rev-vdW-DF2//r2SCAN+rVV10 predicts that the ligand transfer O* + Hacac → O-H* + acac*, which hands acac to a top Ti atom (originally bonded to 5 O) on bare rutile TiO2(110) (1.15 nm² cell) (remark: not checked against measurements; sensitive to the slab's thickness) has an adsorption energy before reaction (negative if bound) of -1.38 eV and a reaction energy (from the separated reactants to the product) of -1.87 eV.
r2SCAN+rVV10 predicts that the ligand transfer F* + AlCl(CH3)2 → CH3* + AlFCl(CH3), which hands CH3 to a top La atom (originally bonded to 9 F) on (0001) surface of LaF3 (1.33 nm² cell) (remark: not checked against measurements) has an adsorption energy before reaction (negative if bound) of -1.94 eV, a reaction energy (from the separated reactants to the separated products) of 1.04 eV, a reaction energy (from the separated reactants to the adsorbed products, before desorption) of 0.08 eV and a desorption energy of the gaseous product of 0.96 eV.
HSE06-D3(BJ)//r2SCAN+rVV10 predicts that the reaction O-H* + Sn(tBu)(NMe2)3 → O-Sn(tBu)(NMe2)2* + HNMe2 (first ligand exchange) on hydroxylated wurtzite ZnO(0001), with 5.6 bridging OH per nm² (1.08 nm² cell) (remark: not checked against measurements; the polar slab has an unscreened field) has an adsorption energy before reaction (negative if bound) of -1.92 eV, a reaction energy (from the separated reactants to the separated products) of -2.00 eV, a reaction energy (from the separated reactants to the separated products, at the best site found) of -2.12 eV, a reaction energy (from the separated reactants to the adsorbed products, before desorption) of -2.44 eV and a desorption energy of the gaseous product of 0.44 eV.
HSE06-D3(BJ)//r2SCAN+rVV10 with a ωB97M-V cluster correction predicts that the etch step (*O)2SiF2 + PF5(g) → (*O)SiF3 + *OPF4 (PF5 breaking the Si-O back bond) on OH-terminated α-quartz SiO2(0001) (geminal silanols, 9.7 OH/nm²) (1.44 nm² cell) (remark: not checked against measurements) has an adsorption energy before reaction (negative if bound) of -0.39 eV and a reaction energy (from the separated reactants to the product) of 2.20 eV.